Simulation summary

Compound	Symmetry	Case	Method	Remark	Result
hexagonal TiCu2Al intermetallic	P6_3/mmc	Fe_Cu, substituted fraction x = 1/16	DFT-r2SCAN	doubtful: the average over energy may be far from the value at the Fermi level itself, and can even change the other way	near-Fermi-level density of states (DOS, window half-width ≈ 0.4 eV) 0.447 states/eV per atom
Zr4AuGe	P4/mcc	-	SCAN+rVV10	-	near-Fermi-level density of states (DOS, window half-width ≈ 0.4 eV) 0.920 states/eV per atom
tetragonal La2PdNi3Ga4 intermetallic	P-4m2	neutral Ni_La, cell size N_atoms = 30	DFT-PBEsol	-	near-Fermi-level density of states (DOS, window half-width ≈ 0.4 eV) 0.678 states/eV per atom
cubic Y4AsSe3	Pm-3m	neutral As_i, cell size N_atoms = 32	DFT-HSE06	-	near-Fermi-level density of states (DOS, window half-width ≈ 0.4 eV) 0.316 states/eV per atom
tetragonal SrMg4Pd2 intermetallic	P4_2/mnm	neutral Mg_Pd, cell size N_atoms = 28	DFT-PBEsol	-	near-Fermi-level density of states (DOS, window half-width ≈ 0.4 eV) 0.433 states/eV per atom
A15 triniobium aluminide	-	Mg_Al, substituted fraction x = 1/16	r2SCAN+rVV10	-	near-Fermi-level density of states (DOS, window half-width ≈ 0.4 eV) 1.171 states/eV per atom
tetragonal ZrInTe (zirconium indium telluride)	P4/nmm	I_Te, substituted fraction x = 1/8	SCAN+rVV10	-	near-Fermi-level density of states (DOS, window half-width ≈ 0.4 eV) 0.467 states/eV per atom
hexagonal SrAuSi (strontium gold silicide)	P-6m2	Sn_Si, substituted fraction x = 1/8	HSE12s	-	near-Fermi-level density of states (DOS, window half-width ≈ 0.4 eV) 0.459 states/eV per atom
Nb8CN4	P4/mmm	Si substituting for C, 1 in 4	DFT-PBEsol	-	near-Fermi-level density of states (DOS, window half-width ≈ 0.4 eV) 0.638 states/eV per atom
Fe5Si	Cmmm	Sn substituting for Si, 1 in 6	DFT-r2SCAN	-	near-Fermi-level density of states (DOS, window half-width ≈ 0.4 eV) 0.617 states/eV per atom; spin polarization near EF -25.11 %; total magnetic moment per cell 70.11 Bohr magnetons; highest spin moment of any atom 2.601 Bohr magnetons
Sc8SnGe3N2	Amm2	-	HSE03	-	near-Fermi-level density of states (DOS, window half-width ≈ 0.4 eV) 0.599 states/eV per atom
triclinic HfTa2Pt2S10 (hafnium tantalum platinum sulfide)	P-1	neutral Hf_i, cell size N_atoms = 30	BEEF-vdW	-	near-Fermi-level density of states (DOS, window half-width ≈ 0.4 eV) 0.297 states/eV per atom
orthorhombic Fe4RhNi3 intermetallic	Pmma	-	DFT-r2SCAN	-	near-Fermi-level density of states (DOS, window half-width ≈ 0.4 eV) 0.765 states/eV per atom; spin polarization near EF -61.71 %; highest spin moment of any atom 3.117 Bohr magnetons
tetragonal CrAl8 intermetallic	I4/mmm	-	DFT-r2SCAN	-	near-Fermi-level density of states (DOS, window half-width ≈ 0.4 eV) 0.438 states/eV per atom; spin polarization near EF 7.22 %; highest spin moment of any atom 3.177 Bohr magnetons
tetragonal HfNi2Si2 (hafnium nickel silicide)	I4/mmm	-	HSEsol	-	near-Fermi-level density of states (DOS, window half-width ≈ 0.4 eV) 0.358 states/eV per atom
alpha-Sr2VO4	-	Na_Sr, substituted fraction x = 1/10	DFT-PBEsol	-	near-Fermi-level density of states (DOS, window half-width ≈ 0.4 eV) 0.334 states/eV per atom; spin polarization near EF 49.43 %; total magnetic moment per cell 2.428 Bohr magnetons; highest spin moment of any atom 0.402 Bohr magnetons
tetragonal MgYPd2 intermetallic	P4/mmm	-	HSE03	-	near-Fermi-level density of states (DOS, window half-width ≈ 0.4 eV) 0.356 states/eV per atom
cubic Ti6Ru7Al16 intermetallic	Fm-3m	neutral Va_Ru (site 2 of 2), cell size N_atoms = 29	DFT-PBEsol	-	near-Fermi-level density of states (DOS, window half-width ≈ 0.4 eV) 0.712 states/eV per atom
tetragonal Ca4InSnGe4 (calcium indium tin germanide)	P4/m	-	MS-B86bl	-	near-Fermi-level density of states (DOS, window half-width ≈ 0.4 eV) 0.404 states/eV per atom
orthorhombic Ag2SbTe2Se	Cmc2_1	-	DFT-r2SCAN	-	near-Fermi-level density of states (DOS, window half-width ≈ 0.4 eV) 0.642 states/eV per atom; Hill-averaged shear modulus GH 3.69 GPa; E_VRH 10.51 GPa; ν_VRH 0.423; speed of sound (longitudinal, polycrystalline) 2.145 km/s; isotropic aggregate VS 0.782 km/s
Ag2CuAl2	R3m	neutral Ag vacancy (next to 9 Ag and 3 Cu), 35-atom cell	DFT-HSE06	-	near-Fermi-level density of states (DOS, window half-width ≈ 0.4 eV) 0.265 states/eV per atom
triclinic Pd5Se2 (palladium selenide)	P-1	I_Se, substituted fraction x = 1/8	DFT-PBEsol	-	near-Fermi-level density of states (DOS, window half-width ≈ 0.4 eV) 0.659 states/eV per atom
Au5Ag4	I4/mmm	neutral Ag vacancy, 27-atom cell	DFT-HSE06	-	near-Fermi-level density of states (DOS, window half-width ≈ 0.4 eV) 0.221 states/eV per atom
La2AgSi3	Fmmm	-	optB88-vdW	-	near-Fermi-level density of states (DOS, window half-width ≈ 0.4 eV) 0.394 states/eV per atom
cubic FeCoGaSi (iron cobalt gallium silicide)	F-43m	neutral Va_Ga, cell size N_atoms = 32	DFT-r2SCAN	-	near-Fermi-level density of states (DOS, window half-width ≈ 0.4 eV) 0.279 states/eV per atom
tetragonal Rh4PdAl5 intermetallic	P4/mmm	neutral Va_Rh (site 1 of 2), cell size N_atoms = 40	DFT-PBEsol	-	near-Fermi-level density of states (DOS, window half-width ≈ 0.4 eV) 0.316 states/eV per atom
trigonal TaMo3S7Se	P3m1	-	BEEF-vdW	-	near-Fermi-level density of states (DOS, window half-width ≈ 0.4 eV) 0.198 states/eV per atom
trigonal In3B3P5As	P3m1	Al_In (site 2 of 3), substituted fraction x = 1/9	DFT-HSE06	-	near-Fermi-level density of states (DOS, window half-width ≈ 0.4 eV) 0.028 states/eV per atom
UReB3	P63/mmc	Sc substituting for U, 1 in 12	DFT-r2SCAN	doubtful	near-Fermi-level density of states (DOS, window half-width ≈ 0.4 eV) 0.595 states/eV per atom
orthorhombic Zr5TiZn6 intermetallic	Cmmm	neutral Va_Zn (next to 1 Ti, 6 Zn and 7 Zr), cell size N_atoms = 36	DFT-PBEsol	-	near-Fermi-level density of states (DOS, window half-width ≈ 0.4 eV) 0.668 states/eV per atom
CaNi3Al2	P6/mmm	Sr substituting for Ca, 1 in 6	DFT-HSE06	-	near-Fermi-level density of states (DOS, window half-width ≈ 0.4 eV) 0.281 states/eV per atom
tetragonal Mg2MoPd9 intermetallic	P4/mmm	neutral Pd_Mo, cell size N_atoms = 48	DFT-PBEsol	-	near-Fermi-level density of states (DOS, window half-width ≈ 0.4 eV) 0.836 states/eV per atom